First-principles data

TM run on Ag4 Pt1 (R3̄m, rhombohedral), substitutional Au on the Ag site (Au_Ag) (next to 12 Ag), 1 in 28 finished: density of electronic states g(E) within roughly 0.4 eV on either side of the Fermi level = 0.334 states/eV per atom
GGA-PBEsol run on Ag1 In4 (I4/m, tetragonal), (1 1 0) face, 4.9 Å film finished: computed bandgap energy = 0.00 eV
TASK run on Pt5Al (P-62m), (10-10) surface, 16.6 Å film finished: density of electronic states g(E) within roughly 0.2 eV on either side of the Fermi level = 0.899 states/eV per atom
GGA-PBEsol run on Cr2 V3 W6 (C2/m, monoclinic) finished: volume per atom = 14.2 Å3/atom
r2SCAN+rVV10 run on ordered InP₀.₂₅As₀.₅Sb₀.₂₅ (I4̄2m, tetragonal), substitutional Sn on the In site (Sn_In), 1 in 16 (remark: doubtful: it includes the strain energy of another functional's geometry) finished: substitutional energy = 1.08 eV
revTPSS run on ordered Ti₀.₇₅Zr₀.₂₅O₂ (I4̄2m, tetragonal) (remark: doubtful: it includes the strain energy of another functional's geometry) finished: formation energy from the elements = -3.06 eV/atom
HSE06 hybrid DFT run on MnSn2O2Cl2 (C2/m) (remark: not the ground state) finished: directional harmonic mean hole mass ⟨1/m_h*⟩⁻¹ = 1.252 mₑ, maximum spin magnetic moment on a single atom = 4.341 μ_B
HSE06 hybrid DFT run on ordered GeS₀.₅Te₀.₅ (P2₁/m, monoclinic), (1 0 0) face, 11.5 Å film (remark: doubtful: the cells may differ in a second way, such as a distortion that only some of them made, so their differences needn't come from the stated change) finished: computed bandgap energy = 1.40 eV
N12 run on Ge1 Rh1 Te1 (Pbca, orthorhombic), (1 0 0) face, 9.5 Å film finished: CBM depth below vacuum = 4.41 eV
optPBE-vdW run on Al1 Ba1 Cu2 (P6₃/mmc, hexagonal), (101̄0) face, 3.7 Å film finished: computed bandgap energy = 0.00 eV
r2SCAN meta-GGA run on Pd3InSn2 (C2/m), Zn substituting for In, 1 in 6 finished: density of electronic states g(E) within roughly 0.4 eV on either side of the Fermi level = 0.414 states/eV per atom
r2SCAN meta-GGA run on Ga5Al2As5Sb2 (Cm), neutral Sb vacancy (next to 3 Al and 1 Ga), 42-atom cell (remark: doubtful: the moment doesn't fit the electron count, so bands are partly filled on this k-mesh) finished: net spin magnetisation per cell = 0.755 μ_B, maximum spin magnetic moment on a single atom = 0.087 μ_B
GGA-PBEsol run on ordered Sn₀.₅Ge₀.₅Se (Cm, monoclinic), neutral Se self-interstitial (Seᵢ), 48-atom cell finished: maximum change in position of a host atom = 0.850 Å
r2SCAN+rVV10 run on Co3 Ni1 Pd1 (Cmcm, orthorhombic) finished: magnetic moment per atom = 1.30 Bohr magnetons per atom
GGA-PBEsol run on Co1 Ga5 Ir6 (Immm, orthorhombic) finished: density of electronic states g(E) within roughly 0.4 eV on either side of the Fermi level = 0.512 states/eV per atom, spin polarisation of the electronic states near the Fermi level = -40.61 %, maximum spin magnetic moment on a single atom = 1.738 μ_B
HSE06 hybrid DFT run on B6 Lu1 Mg1 Sc1 (P6̄m2, hexagonal) finished: incompressibility = 179 GPa
optB86b-vdW run on Ca1 Cl2 H12 O6 (P321, trigonal), neutral O vacancy defect (Vac_O) (4-fold site), 42-atom cell, from the pure elements (remark: doubtful: it includes the strain energy of another functional's geometry) finished: formation enthalpy = 3.47 eV
HSE06 hybrid DFT run on As3 Y5 (P3̄1m, trigonal), substitutional Si on the As site (Si_As), 1 in 18 finished: substitutional energy = 1.12 eV
HSE06 hybrid DFT run on Nb1 O4 V1 (Pbcn, orthorhombic), (0 1 0) face, 17.2 Å film finished: magnetic moment per atom = 0.33 Bohr magnetons per atom
r2SCAN meta-GGA run on Al2 In1 N6 Sc3 (C2/m, monoclinic), neutral Al vacancy defect (Vac_Al), 36-atom cell, from the pure elements finished: formation enthalpy = 8.06 eV
DFT-LDA run on ordered MgS₀.₈Se₀.₂ (I4/mmm, tetragonal) finished: volume per atom = 17.4 Å3/atom
mTASK run on BeCdSe2 (Pmn21), (100) surface, 11.7 Å film finished: CBM depth below vacuum = 2.52 eV
GGA-PBEsol run on Cd1 Mg4 O6 Zn1 (C2, monoclinic) finished: density ρ = 5.085 g/cm3, average nearest-neighbour interatomic distance = 2.081 Å, lattice parameter a = 5.317 Å, cell length b = 9.151 Å, cell length c = 5.299 Å, angle between the a and c axes of the conventional cell = 110.0 deg
rev-vdW-DF2 run on CaRhBi (Pnma), (010) surface, 7.0 Å film (remark: doubtful: it includes the strain energy of another functional's geometry) finished: surface energy σ = 0.96 J m⁻²
AM05 run on K1 La1 O2 (P6₃/mmc, hexagonal), neutral K vacancy defect (Vac_K), 32-atom cell finished: net spin magnetisation per cell = 0.964 μ_B, maximum spin magnetic moment on a single atom = 0.075 μ_B
MACE-MPA-0 (machine-learned potential) run on BaAg2Al2 (I4/mmm) finished: incompressibility = 38 GPa
vdW-DF3-opt2 run on ordered Zr₀.₅Ti₀.₅Si₀.₅Ge₀.₅ (Pm, monoclinic), (0 1 0) face, 16.6 Å film finished: density of electronic states g(E) within roughly 0.2 eV on either side of the Fermi level = 0.506 states/eV per atom
GAM run on Al2 Au5 Zn2 (C2/m, monoclinic), (0 1 0) face, 8.7 Å film finished: work function = 4.56 eV
SCAN run on ordered In₀.₅Al₀.₅N (R3m, rhombohedral), neutral antisite In on the Al sublattice (In_Al) (site 2 of 2), 32-atom cell finished: computed maximum gap around the Fermi energy = 0.831 eV, computed HOMO-LUMO gap = 0.831 eV [measured: In0.5Al0.5N (alloy, wurtzite, P63mc): optical gap 2.56 eV (film, sputtered on sapphire, degenerate n-type 10^20-10^21 cm-3, Burstein-Moss shifted)]
r2SCAN+rVV10 run on rutile TiO2 (P42/mnm), Ir substituting for Ti, 1 in 8 finished: computed maximum gap around the Fermi energy = 0.349 eV, computed HOMO-LUMO gap = 0.088 eV [measured: undoped TiO2 (rutile, P42/mnm): band gap 3.0 eV (bulk)]
GGA-PBEsol run on ordered BeSiP₁.₅As₀.₅ (C2, monoclinic), substitutional Sn on the Si site (Sn_Si), 1 in 16 finished: substitutional energy = 0.74 eV
r2SCAN meta-GGA run on O4 V1 W1 (I4₁md, tetragonal) (remark: doubtful) finished: energy relative to the composition-weighted average of VO₂ and WO₂ in their P42/mnm forms = -41.44 meV atom⁻¹